First-principles data

* Fr2TlRhF6 (Fm-3m), (110) surface, 9.8 Å film: r²SCAN+SOC electron affinity 3.51 eV
* SrSeO3 (Pnma), (100) surface, 12.5 Å film: DFT (PBEsol) electron affinity 2.05 eV
* rhombohedral InGa<sub>4</sub>N<sub>2</sub>As<sub>3</sub> (R3m), (11-20) surface, 7.4 Å thick: HSEsol electron affinity 3.69 eV
* orthorhombic Al<sub>5</sub>PAsSb<sub>3</sub> (Imm2), (010) surface, 4.2 Å thick: HSE12 electron affinity 3.49 eV
* VTe2H (R3m), sheet, 2 layers: HISS electron affinity 3.78 eV
* tetragonal Li<sub>2</sub>O (P4<sub>2</sub>/mnm), (101) surface, 10.0 Å thick: DFT (PBEsol) electron affinity 1.12 eV
* orthorhombic K<sub>2</sub>PdS<sub>2</sub> (Pbam), (100) surface, 13.6 Å thick: r2SCAN meta-GGA electron affinity 3.13 eV
* La2Zr2O5Te2 (I4/mmm), (101) surface, 8.1 Å film: HISS electron affinity 1.88 eV
* monoclinic Ba<sub>2</sub>OHI (C2/m), (100) surface, 18.2 Å thick: r²SCAN+D3(BJ)-ATM electron affinity 1.24 eV
* Pd2Se3, neutral Pd-on-Se antisite (3-fold site) in a sheet, 20-atom cell: HISS electron affinity 4.60 eV
* orthorhombic InCu<sub>3</sub>O<sub>2</sub> (Cmce), (110) surface, 4.6 Å thick: DFT (PBEsol) electron affinity 3.62 eV
* hexagonal SrO (P6<sub>3</sub>/mmc), (10-11) surface, 14.9 Å thick: r2SCAN meta-GGA electron affinity 2.39 eV [experimental value: SrO (Fm-3m): electron affinity 1 eV]
* trigonal NaLiZnTe<sub>2</sub> (P3m1), (11-20) surface, 11.0 Å thick: r2SCAN meta-GGA electron affinity 2.96 eV
* TlSe-type In<sub>0.5</sub>Ga<sub>0.5</sub>Te (I4/mcm), (100) surface, 4.1 Å thick: r2SCAN meta-GGA electron affinity 4.50 eV
* Sc2GaAlN4 (C2/m), (010) surface, 7.7 Å film: DFT-LDA electron affinity 3.26 eV
* orthorhombic Cd<sub>3</sub>Se<sub>2</sub>Te (Imm2), (010) surface, 13.2 Å thick: DFT-LDA electron affinity 4.61 eV
* AcOBr (P4/nmm), (100) surface, 6.4 Å film: r²SCAN+D3(BJ)-ATM electron affinity 1.35 eV
* monoclinic InGaAl₂O₆ (#15), (001) surface, 10.4 Å slab: HSE12s+SOC electron affinity 4.60 eV
* V2MnBr6 (C2/m), sheet, 1 layer: SOGGA (remark: not the ground state) electron affinity 4.17 eV
* PtTeSe<sub>4</sub>, point defect Pt<sub>Se</sub><sup>×</sup> (next to 2 Pt and 1 Te) in a sheet, 36 atoms/cell: HSEsol (remark: doubtful) electron affinity 4.58 eV
* orthorhombic ZnInNO (Pca2<sub>1</sub>), (100) surface, 14.7 Å thick: SOGGA electron affinity 4.94 eV
* orthorhombic Mg<sub>2</sub>Cd<sub>3</sub>Se<sub>2</sub>Te<sub>3</sub> (Imm2), (100) surface, 8.9 Å thick: HSE06 hybrid DFT (remark: doubtful: the cells may differ in a second way, such as a distortion that only some of them made, so their differences needn't come from the stated change) electron affinity 3.65 eV
* tetragonal ordered Hg<sub>0.75</sub>Zn<sub>0.25</sub>Te (I-42m), (100) surface, 12.8 Å thick: HSE06 hybrid DFT electron affinity 3.94 eV
* rhombohedral Y<sub>2</sub>PtTe (R-3m), (11-20) surface, 6.1 Å thick: DFT (PBEsol) electron affinity 2.98 eV
* Ag3PSe4 (Pmn21), (100) surface, 15.7 Å film: HSE06 hybrid DFT electron affinity 3.98 eV
* monoclinic SrCuBiSe<sub>3</sub> (P2<sub>1</sub>/m), (010) surface, 8.2 Å thick: HISS+SOC electron affinity 3.64 eV
* tetragonal TlInF<sub>3</sub> (I4/mmm), (100) surface, 4.3 Å thick: HSEsol electron affinity 2.55 eV
* HgZnSe2 (Cm), (010) surface, 10.3 Å film: DFT (PBEsol) electron affinity 4.57 eV
* SrY2Te4 (Cmcm), (110) surface, 8.3 Å film: HSE12 electron affinity 3.27 eV
* monoclinic LiBaGaP<sub>2</sub> (C2/m), (001) surface, 8.3 Å thick: r²SCAN+D3(BJ) electron affinity 2.11 eV
* monoclinic Ag<sub>2</sub>HgSiS<sub>3</sub>Te (Cm), (010) surface, 11.9 Å thick: vdW-DF3-opt1 electron affinity 4.93 eV
* KBaSb (F-43m), (110) surface, 11.5 Å film: r2SCAN meta-GGA electron affinity 1.94 eV